Formula & Symmetry & Theory & Volume per atom [Å³ per atom] \\
\hline
Ba2 Ca1 O9 Sc1 Ti2 & P-3m1, no. 164 & MACE-MPA-0 (machine-learned potential) & 13.2 \\